Compound	System	Functional	Shortest adsorbate–surface N–Ag distance [Å]
NH2/Ag(111), clean surface	coverage 0.87 per nm², intact	RPBE	2.25